At the derived from Berry phases for the Born charges (r²SCAN) level, Zn2InCr3S8 (space group R-3m) shows a mean Born dynamical charge on In of 3.32 e.